pristine (100) surface of TiN, reaction [C4H9S]* + WOCl4 → Cl* + [C4H9S]WOCl3* at a full inhibitor layer of butanethiol (bound by BuSH → C4H9S* + ½ H2; 5.6 per nm²), less one molecule per cell,, 1.78 nm² slab cell, gas phase at 10 Pa
functional: transition-state theory on rev-vdW-DF2//r2SCAN+rVV10
remark: not checked against measurements; from a constrained structure, not a true saddle; other bonds change too; the reference layer relaxed to a lower form; the top may be a constrained point on the way into the layer; with estimated vibrations
log10 of the rate constant of the reverse reaction in s⁻¹ at 400 °C: 5.6

amorphous MoO$_{3}$ with an OH density of 4.1 nm⁻², as a model of native Mo oxide, reaction Ru(tmm)(CO)3 → Ru(tmm)(CO)2* + CO (Ru(tmm)(CO)3 = tricarbonyl(trimethylenemethane)ruthenium) at a full inhibitor layer of acetic acid (bound by AcOH + OH* → C2H3O2* + H2O; 4.1 per nm²), 1.46 nm² slab cell, gas phase at 10 Pa
functional: transition-state theory on r2SCAN+rVV10
remark: not checked against measurements; a structure isn't fully relaxed; from a constrained structure, not a true saddle; one patch of a glass that a learned potential made; the reference layer relaxed to a lower form; with estimated vibrations
log10 of net reaction events per site per second at 250 °C, disregarding competing reactions: -11.8
log10 of net reaction events per site per second at 350 °C, disregarding competing reactions: -9.8

amorphous SiO2 with 4.1 OH per nm², reaction [C4H12NSi]* + Mo(MeCp)(CO)2(NO) → [C4H12NSi]Mo(MeCp)(CO)(NO)* + CO (Mo(MeCp)(CO)2(NO) = dicarbonyl(methylcyclopentadienyl)(nitrosyl)molybdenum) at a full inhibitor layer of bis(dimethylamino)dimethylsilane (bound by SiMe2(NMe2)2 + H* → SiC4H12N* + C2H7N; 2.1 per nm²), less one molecule per cell,, 1.45 nm² cell
functional: optB88-vdW//r2SCAN+rVV10
remark: not checked against measurements; an unconfirmed saddle; one patch of a glass that a learned potential made; the reference layer relaxed to a lower form; the slab has a lower form
E$_{TS}$ − E(separated reactants): 1.25 eV
reaction barrier from the adsorbed state: 2.27 eV

bare ruthenium(10-10), reaction Ru(EtCp)2 → C14H17Ru* + H* (by C-H scission; Ru(EtCp)2 = bis(ethylcyclopentadienyl)ruthenium) at a full inhibitor layer of aniline (bound by aniline → C6H6N* + ½ H2; 3.3 per nm²), A = 0.92 nm² per cell
functional: rev-vdW-DF2//r2SCAN+rVV10
remark: not checked against measurements; crowded by its periodic images; its electronic state is in doubt; r2SCAN+rVV10's magnetism here may be an artefact; the inhibitors move aside, over an unknown barrier
reaction barrier from the adsorbed state: 2.25 eV

bare copper(111), reaction Ru(EtCp)2 → C14H17Ru* + H* (by C-H scission; Ru(EtCp)2 = bis(ethylcyclopentadienyl)ruthenium) at a full inhibitor layer of p-toluidine (bound by toluidine → C7H8N* + ½ H2; 4.0 per nm²), less one molecule per cell,, A = 1.48 nm² per cell
functional: rev-vdW-DF2//r2SCAN+rVV10
remark: not checked against measurements; an unconfirmed saddle; the inhibitors move aside, over an unknown barrier
E$_{TS}$ − E(separated reactants): 0.53 eV
reaction barrier from the adsorbed state: 1.25 eV
TS energy on the inhibited surface relative to that on the uninhibited surface, each at its best site: 0.19 eV

a-Si$_{3}$N$_{4}$ (F: 4.3 nm⁻², NH: 4.3 nm⁻²), reaction N-H* + Mo(PhEt)2 → N-Mo(PhEt)(PhEt·H)* (Mo(PhEt)2 = bis(ethylbenzene)molybdenum), A = 1.16 nm² per cell
functional: HSE06-D3(BJ)//r2SCAN+rVV10
remark: not checked against measurements; a structure isn't fully relaxed; its edge-sharing tetrahedra may be unusually reactive; one patch of a glass that a learned potential made; the slab has a lower form
reaction energy from the separated reactants to the adsorbed products: 0.20 eV

amorphous Al$_{2}$O$_{3}$ with 7.2 OH per nm² after the reaction O-H* + Ru(C$_{6}$H$_{6}$)(chd) → O-Ru(C$_{6}$H$_{6}$)(chd·H)*, reaction Ru(C6H6)(chd·H)* + H2 → RuH(C6H6)* + chd·H2, 1.11 nm² slab cell, gas phase at 10 Pa
functional: transition-state theory on rev-vdW-DF2//r2SCAN+rVV10
remark: not checked against measurements; a higher saddle may lie on the way; a lower path may exist; one patch of a glass that a learned potential made; the slab has a lower form
log10 of net reaction events per site per second at 150 °C, disregarding competing reactions: -10.7
log10 of net reaction events per site per second at 250 °C, disregarding competing reactions: -7.2
log10 of net reaction events per site per second at 350 °C, disregarding competing reactions: -4.8
log10 of net reaction events per site per second at 450 °C, disregarding competing reactions: -3.1

hydroxyl-covered (-111) face of monoclinic-phase HfO$_{2}$ with 2.3 singly coordinated and 2.3 bridging OH species per nm², reaction O-H* + HfCp(NMe2)3 → O-Hf(C5H5)(NMe2)2* + HNMe2 (HfCp(NMe2)3 = (cyclopentadienyl)tris(dimethylamido)hafnium), 1.31 nm² slab cell, gas phase at 10 Pa
functional: transition-state theory on ωB97M-V//r2SCAN+rVV10
remark: r2SCAN+rVV10 missed its lab check on sticking probabilities; a lower path may exist
log10 of net reaction events per site per second at 150 °C, disregarding competing reactions: 4.1
log10 of net reaction events per site per second at 250 °C, disregarding competing reactions: 4.1
log10 of net reaction events per site per second at 350 °C, disregarding competing reactions: 4.0
log10 of net reaction events per site per second at 450 °C, disregarding competing reactions: 3.9

amorphous Ta2O5 with 4.7 OH per nm², reaction O-H* + Ru(PhEt)(Et-chd) → O-Ru(PhEt)(Et-chd·H)* (Ru(PhEt)(Et-chd) = (1-ethyl-1,4-cyclohexadiene)(ethylbenzene)ruthenium), 1.27 nm² cell, gas at 10 Pa
functional: transition-state theory on r2SCAN+rVV10
remark: this method missed its lab check on sticking probabilities; a lower path may exist; a structure isn't fully relaxed; one patch of a glass that a learned potential made; the path runs on past a lower product; the product can fall back, so it assumes a further step that takes 1 s; the slab has a lower form
log10 of net reaction events per site per second at 150 °C, disregarding competing reactions: -7.5
log10 of net reaction events per site per second at 250 °C, disregarding competing reactions: -7.8
log10 of net reaction events per site per second at 350 °C, disregarding competing reactions: -9.2
log10 of net reaction events per site per second at 450 °C, disregarding competing reactions: -10.2

bare Co(0001), reaction Ru(tmm)(CO)3 → C7H5O3Ru* + H* (by C-H scission; Ru(tmm)(CO)3 = tricarbonyl(trimethylenemethane)ruthenium) at a full inhibitor layer of butylphosphonic acid (bound by BuPO3H2 → PC4H10O3* + ½ H2; 5.4 per nm²), less one molecule per cell,, 1.47 nm² cell, gas at 10 Pa
functional: transition-state theory on optB88-vdW//r2SCAN+rVV10
remark: not checked against measurements; an unconfirmed saddle; the inhibitors move aside, over an unknown barrier; the top may be a constrained point on the way into the layer; with estimated vibrations
Arrhenius activation energy of the surface reaction starting from the adsorbed state at 250 °C: 2.37 eV
log10 of the forward rate constant from the adsorbed state (s⁻¹) at 250 °C: -10.6
log10 of the rate constant of the reverse reaction in s⁻¹ at 250 °C: 12.9
log10 of the reactive uptake coefficient at 250 °C: -21.2

dimerized Si(100)-(2×1) slab bearing one OH per dimer along one side of the row and one H per dimer along the other, reaction Ru(tmm)(CO)3 → Ru(tmm)(CO)2* + CO (Ru(tmm)(CO)3 = tricarbonyl(trimethylenemethane)ruthenium) at a full inhibitor layer of (dimethylamino)trimethylsilane (bound by SiMe3(NMe2) + H* → SiC3H9* + C2H7N; 3.4 per nm²), less one molecule per cell,, 1.18 nm² slab cell, gas phase at 10 Pa
functional: transition-state theory on rev-vdW-DF2//r2SCAN+rVV10
remark: not checked against measurements; from a constrained structure, not a true saddle; with estimated vibrations
log10 of net reaction events per site per second at 150 °C, disregarding competing reactions: -17.4
log10 of net reaction events per site per second at 250 °C, disregarding competing reactions: -14.2
log10 of net reaction events per site per second at 350 °C, disregarding competing reactions: -11.9

amorphous TiO2 with 4.1 OH per nm², reaction Ru(C6H6)(chd) → Ru(C6H6)* + chd (Ru(C6H6)(chd) = (benzene)(1,3-cyclohexadiene)ruthenium), 1.46 nm² cell, gas at 10 Pa
functional: transition-state theory on optB88-vdW//r2SCAN+rVV10
remark: r2SCAN+rVV10 missed its lab check on sticking probabilities; a higher saddle may lie on the way; a lower path may exist; an upper limit; its electronic state is in doubt; one patch of a glass that a learned potential made
log10 of the forward rate constant from the adsorbed state (s⁻¹) at 250 °C: 2.8

amorphous InGaZnO4 with 6.9 OH per nm², reaction [C6H6N]* + Ru(tmm)(CO)3 → [C6H6N]Ru(tmm)(CO)2* + CO (Ru(tmm)(CO)3 = tricarbonyl(trimethylenemethane)ruthenium) at a full inhibitor layer of aniline (bound by aniline + OH* → C6H6N* + H2O; 4.3 per nm²), less one molecule per cell,, 1.16 nm² cell
functional: optB88-vdW//r2SCAN+rVV10
remark: not checked against measurements; a spectator ligand has slipped on or left its metal; one patch of a glass that a learned potential made; the slab has a lower form
reaction energy from the separated reactants to the adsorbed products: 2.25 eV
ΔE$_{rxn}$ (separated reactants → separated products): 2.45 eV

W(110), with half a layer of O in threefold hollows (2×1), tetrakis(ethylmethylamido)hafnium adsorbed, 1.13 nm² cell
functional: r2SCAN+rVV10
remark: crowded by its periodic images
closest Hf···W contact, Hf of the molecule to W of the surface: 3.24 Å

clean (001) surface of C54-type TiSi$_{2}$, reaction Hf(MeCp)2Me2 → Hf(MeCp)2Me* + Me* (Hf(MeCp)2Me2 = dimethylbis(methylcyclopentadienyl)hafnium), 1.57 nm² slab cell, gas phase at 10 Pa
functional: transition-state theory on optB88-vdW//r2SCAN+rVV10
remark: r2SCAN+rVV10 missed its lab check on sticking probabilities; includes a rearrangement of the surface; its electronic state is in doubt; the saddle may be that of another motion; the slab has a lower form
Arrhenius activation energy of the surface reaction starting from the adsorbed state at 250 °C: 0.52 eV
log10 of the forward rate constant from the adsorbed state (s⁻¹) at 250 °C: 6.0
log10(r$_{fwd}$ / s⁻¹) per site at 250 °C, reverse reaction neglected: 4.1

hydroxylated rutile SnO$_{2}$(110), with 4.7 terminal OH and 4.7 bridging OH per nm², bis(ethylcyclopentadienyl)ruthenium adsorbed on a full inhibitor layer of (dimethylamino)trimethylsilane (bound by SiMe3(NMe2) + H* → SiC3H9* + C2H7N; 2.3 per nm²), A = 1.29 nm² per cell
functional: transition-state theory on optB88-vdW//r2SCAN+rVV10
remark: not checked against measurements; sensitive to the slab's thickness; with estimated vibrations
log10 of the molecular desorption rate constant in s⁻¹ at 150 °C: 11.4
log10 of the molecular desorption rate constant in s⁻¹ at 250 °C: 12.7

hydroxylated hexagonal La$_{2}$O$_{3}$(0001) (10.0 OH/nm²), reaction O-H* + MoF6 → O-MoF5* + HF (with that O pulled off the surface in the product's settled form), 1.20 nm² slab cell, gas phase at 10 Pa
functional: transition-state theory on rev-vdW-DF2//r2SCAN+rVV10
remark: this method missed its lab check on sticking probabilities; a higher saddle may lie on the way; an unconfirmed saddle; an upper limit; includes a surface proton's move; the slab has a lower form; the surface has many forms, and lower ones may exist
log10 of net reaction events per site per second at 150 °C, disregarding competing reactions: -8.4
log10 of net reaction events per site per second at 250 °C, disregarding competing reactions: -4.5
log10 of net reaction events per site per second at 350 °C, disregarding competing reactions: -1.9
log10 of net reaction events per site per second at 450 °C, disregarding competing reactions: 0.0

wurtzite-structure (B4) CoO(0001) with 5.7 bridging OH per nm², standing in for the native oxide of cobalt, reaction O-H* + Ru(tmm)(CO)3 → O-Ru(CO)3(tmm·H)* (Ru(tmm)(CO)3 = tricarbonyl(trimethylenemethane)ruthenium) at a full inhibitor layer of butylphosphonic acid (bound by BuPO3H2 → PC4H10O3* + H*; 2.8 per nm²), 1.40 nm² slab cell, gas phase at 10 Pa
functional: transition-state theory on rev-vdW-DF2//r2SCAN+rVV10
remark: not checked against measurements; a higher saddle may lie on the way; a product has no bond to the surface, and might desorb; a surface atom is drawn up, over an unknown barrier; an unconfirmed saddle; other bonds change too; the product can fall back, so it assumes a further step that takes 1 s; the true top may be higher; this method nearly closes the oxide's gap; with estimated vibrations
log10 of net reaction events per site per second at 150 °C, disregarding competing reactions: -9.6
log10 of net reaction events per site per second at 250 °C, disregarding competing reactions: -10.4
log10 of net reaction events per site per second at 350 °C, disregarding competing reactions: -10.9

bare rhodium(111), full inhibitor layer of butanethiol (bound by BuSH → C4H9S* + ½ H2), 0.99 nm² slab cell, inhibitor loading 7.0 molecules/nm²
functional: r2SCAN+rVV10
remark: this method missed its lab check on layers' densities and losses
average reaction energy per molecule: -1.84 eV

clean CoSi$_{2}$(111) terminated by a Si-Co-Si trilayer, MoO2Cl2 adsorbed on a full inhibitor layer of aniline (bound by aniline → C6H6N* + H*; 3.6 per nm²), less one molecule per cell,, A = 1.10 nm² per cell
functional: rev-vdW-DF2//r2SCAN+rVV10
remark: not checked against measurements; includes a rearrangement of the surface
adsorption energy of the intact molecule, negative when bound: -2.30 eV

disordered RuO2 layer on Ru(0001), with 3.8 OH per nm² (a model of ruthenium's native oxide), reaction C3H9OSi* + H2 → C3H10OSi + H* at a full inhibitor layer of (dimethylamino)trimethylsilane (bound by SiMe3(NMe2) + H* → SiC3H9* + C2H7N; 2.5 per nm²), 1.57 nm² cell, gas at 10 Pa
functional: transition-state theory on r2SCAN+rVV10
remark: this method missed its lab check on layers' densities and losses; an unconfirmed saddle; one patch of a glass that a learned potential made; the loss may only thin the layer; the saddle covers only part of the step; the top comes before the co-reactant splits; with estimated vibrations
log10 of net reaction events per site per second at 150 °C, disregarding competing reactions: -2.2
log10 of net reaction events per site per second at 250 °C, disregarding competing reactions: -0.3
log10 of net reaction events per site per second at 350 °C, disregarding competing reactions: 0.8
log10 of net reaction events per site per second at 450 °C, disregarding competing reactions: 1.3

bare Pt(111), H2O adsorbed on a full inhibitor layer of 3-hexyne (bound by hexyne → C6H9* + ½ H2; 3.0 per nm²), 1.67 nm² cell
functional: r2SCAN+rVV10
remark: this method missed its lab check on layers' densities and losses
adsorption energy of the intact molecule, negative when bound: -0.30 eV

bare cubic TaN(100), distorted, reaction Ru(dmbd)(CO)3 → RuC9H10O3* (in which its C bonds to the surface's N; Ru(dmbd)(CO)3 = tricarbonyl(2,3-dimethylbutadiene)ruthenium), 1.54 nm² cell
functional: optB88-vdW//r2SCAN+rVV10
remark: r2SCAN+rVV10 missed its lab check on barriers; a structure isn't fully relaxed; its electronic state is in doubt; the ideal slab's distortion is peculiar to this cell
E$_{TS}$ − E(separated reactants): -1.55 eV

(2×1) oxygen-covered Mo(110) surface (½ ML in threefold sites), reaction Ru(EtCp)2 → C14H17Ru* + H* (by C-H scission, on the surface's metal atoms; Ru(EtCp)2 = bis(ethylcyclopentadienyl)ruthenium) at a full inhibitor layer of (dimethylamino)trimethylsilane (bound by SiMe3(NMe2) → SiC3H9* + C2H6N*; 1.1 per nm²), less one molecule per cell,, A = 1.82 nm² per cell
functional: r2SCAN+rVV10
atoms-in-molecules (AIM) charge of the reacting Mo atom at the transition state: 0.61 e
atoms-in-molecules (AIM) charge of the reacting C atom at the transition state: -0.41 e
atoms-in-molecules (AIM) charge of the reacting H atom at the transition state: -0.09 e